[r²SCAN+D4] Zn13Al2 in R-3m, no. 166, neutral Al self-interstitial (Al_{i}), Al-rich environment, 30 atoms per supercell: defect formation energy = 0.5 eV